| compound | symmetry | system | experiment | functional | remark | result |
|---|---|---|---|---|---|---|
| HCrO₂ | #7 | Ni_{Cr} center, 1 in 12 | HCrO2 (phase not stated): optical gap = 3.0 eV (n-type inner layer of passive film on Cr, pH 8.5 buffer, photocurrent spectroscopy) | HSE06 hybrid DFT | doubtful: a hybrid seldom loses a moment, so this one has probably kept a false state from its start | computed widest band gap in the vicinity of the Fermi level 1.757 eV; computed energy separation between the highest filled and lowest empty states 0.993 eV; total spin magnetic moment of the cell 0.000 μ_B; max. atomic spin moment m_s 2.863 μ_B |
| ScRuNiZn(110) surface | #216 | 6.4 Å film | - | HISS | doubtful: it includes the strain energy of another functional's geometry | surface energy 1.88 J m⁻² |
| HfZrC | P3m1 | neutral Zr vacancy, 27-atom cell, from the pure elements | - | DFT-LDA | doubtful: it includes the strain energy of another functional's geometry | formation enthalpy 5.08 eV |
| ordered Sn₀.₂₅Si₀.₇₅AsS | #1 | - | - | rev-vdW-DF2 | - | V/N 24.1 Å³ per atom |
| RbNa₂Bi | #59 | - | - | HSE06 hybrid DFT | - | formation energy -0.44 eV per atom |
| Au(0001) surface | #166 | 7.1 Å film | - | rev-vdW-DF2 | - | density of states within about 0.2 eV of the Fermi energy 0.330 states/eV per atom |
| K2Hf2BrCl5 | Amm2 | - | - | r2SCAN meta-GGA | doubtful: the cell and its end members may not have kept one structure | energy relative to the composition-weighted average of KHfCl₃ and KHfBr₃ in their P63/mmc forms -0.461 meV per atom |
| RhPtPd₄(001) surface | #12 | 12.6 Å film | - | r²SCAN+SOC | - | E_vac − E_F 4.88 eV |